Simulation summary

We ran r2SCAN with semicore states on the 12 In atoms in amorphous InGaZnO_x (In/Ga/Zn molar ratio 1/4/1) (pristine, quenched model 8) (remark: such values missed their lab check, which had only other elements; a learned potential made the glass) and found that its ¹¹⁵In C_Q magnitude averaged over all sites is 185 MHz, its mean absolute ¹¹⁵In quadrupolar coupling constant C_Q over the 3 sites coordinated by 5 O atoms is 189 MHz and its mean absolute ¹¹⁵In quadrupolar coupling constant C_Q over the 7 sites coordinated by 6 O atoms is 166 MHz.
We ran LAK on r2SCAN geometries on a-InZnO (In:Zn = 1:1) (no defects) (remark: such values missed their lab check, which had only other elements; a learned potential made the glass) and found that its mean absolute ¹¹⁵In quadrupolar coupling constant C_Q averaged over 7 quenched samples is 197 MHz, its lowest per-sample mean magnitude of the ¹¹⁵In nuclear quadrupole coupling constant C_Q across 7 quenched samples is 177 MHz, its ¹¹⁵In NMR quadrupolar coupling C_Q (mean absolute value, maximum over 7 melt-quench models) is 204 MHz and its 1σ scatter of the mean quadrupole coupling constant magnitude C_Q of ¹¹⁵In over 7 quenched samples is 10 MHz.
We ran r2SCAN with semicore states on the 36 In atoms in amorphous InGaZnO_x (In/Ga/Zn molar ratio 3/2/1) (pristine, quenched model 4) (remark: such values missed their lab check, which had only other elements; a learned potential made the glass) and found that its ¹¹⁵In C_Q magnitude averaged over all sites is 225 MHz, its mean absolute ¹¹⁵In quadrupolar coupling constant C_Q over the 14 sites coordinated by 5 O atoms is 218 MHz and its mean absolute ¹¹⁵In quadrupolar coupling constant C_Q over the 20 sites coordinated by 6 O atoms is 222 MHz.
We ran r2SCAN with semicore states on amorphous In-Ga-Zn oxide (In:Ga:Zn = 5:1:6) (defect-free) (remark: such values missed their lab check, which had only other elements; a learned potential made the glass) and found that its mean absolute ¹¹⁵In quadrupolar coupling constant C_Q averaged over 7 quenched samples is 214 MHz, its lowest per-sample mean magnitude of the ¹¹⁵In nuclear quadrupole coupling constant C_Q across 7 quenched samples is 199 MHz, its ¹¹⁵In NMR quadrupolar coupling C_Q (mean absolute value, maximum over 7 melt-quench models) is 240 MHz and its 1σ scatter of the mean quadrupole coupling constant magnitude C_Q of ¹¹⁵In over 7 quenched samples is 14 MHz.
When the 24 In atoms in amorphous InGaZnO_x (In/Ga/Zn molar ratio 2/3/1) (pristine, quenched model 5) is calculated with LAK on r2SCAN geometries (remark: such values missed their lab check, which had only other elements; a learned potential made the glass), the ¹¹⁵In C_Q magnitude averaged over all sites is 197 MHz, the mean absolute ¹¹⁵In quadrupolar coupling constant C_Q over the 8 sites coordinated by 5 O atoms is 200 MHz and the mean absolute ¹¹⁵In quadrupolar coupling constant C_Q over the 16 sites coordinated by 6 O atoms is 195 MHz.
We ran r2SCAN with semicore states on amorphous In-Ga-Zn oxide (In:Ga:Zn = 1:3:2) (defect-free) (remark: such values missed their lab check, which had only other elements; a learned potential made the glass) and found that its mean absolute ¹¹⁵In quadrupolar coupling constant C_Q averaged over 8 quenched samples is 227 MHz, its lowest per-sample mean magnitude of the ¹¹⁵In nuclear quadrupole coupling constant C_Q across 8 quenched samples is 194 MHz, its ¹¹⁵In NMR quadrupolar coupling C_Q (mean absolute value, maximum over 8 melt-quench models) is 275 MHz and its 1σ scatter of the mean quadrupole coupling constant magnitude C_Q of ¹¹⁵In over 8 quenched samples is 24 MHz.